Simulation summary

Calculations on Mg2Cu3P (R-3m) with GGA-PBEsol yield a bulk modulus of 105 GPa.
With LDA, we obtain for Cu$_2$MgGeS$_2$Te$_2$ (Fmm2, no. 42) (remark: doubtful: it includes the strain energy of another functional's geometry) a formation energy of -0.4 eV per atom.